Simulation summary

crystal  case  method  Δz of TiO at 12.71 fs [Å]  Δz of TiO at 23.52 fs [Å]  Δz of TiO at 39.5 fs [Å]  Δz of TiO at 59.15 fs [Å]  Δz of TiO at 90.02 fs [Å]  Δz of TiO at 132.13 fs [Å]
surface obtained by adding 2.8 O atoms per nm² to the bare (100) face of TiN  recoil ejection of TiO from the surface, 7.482 eV center-of-mass recoil of TiO along the outward normal, with its Ti atom 1.65 Å below the highest atom and 5 Ti-N bonds to the substrate, cell area 0.71 nm², T = 0 K, one trajectory  r2SCAN molecular dynamics  0.590  1.02  1.54  2.00  2.52  3.01